Calculated properties

Q: What does r²SCAN give for a (11$\bar{2}$0)-oriented rhombohedral Sr$_4$PtO$_6$ surface (space group R$\bar{3}$c, rhombohedral) (terminated by 2 Sr over 2 O, from the bulk band edges)?
A: The ionization energy is 3.30 eV.